Computed values

ZrPtBa2O6 in Fm-3m, No. 225, Ba-site vacancy (VBa); DD-RSH-CAM (remark: further charges may be stable); double acceptor level (−/2−) above Ev 0.78 eV; double acceptor level (−/2−) below Ec 3.52 eV
BiBaSbO6 in P-31c, No. 163, Sb-site vacancy (VSb); HSE06 hybrid DFT; triple donor level (3+/2+) above Ev 0.97 eV; triple donor level (3+/2+) below Ec 2.39 eV; double donor level (2+/+) above Ev 1.38 eV; double donor level (2+/+) below Ec 1.98 eV; donor level (+/0) above Ev 2.22 eV; donor level (+/0) below Ec 1.14 eV